Si (silicon), pair made of substitutional As and C in an interstitial position, charge 0, spin 1/2, about Cs symmetry, nucleus: Si with 4 Si at 2.35 to 2.36 Å, 5.38 Å from the atom with the most spin, mean of 2 alike by DFT-HSE06 (remark: sensitive to the k-mesh; the isotropic part lacks core polarization) => eigenvalue of A(²⁹Si) closest to zero -7.76 MHz, ²⁹Si hyperfine parameter A2 (principal values ordered by magnitude) -8.05 MHz, largest-magnitude principal value of the ²⁹Si hyperfine tensor -11.6 MHz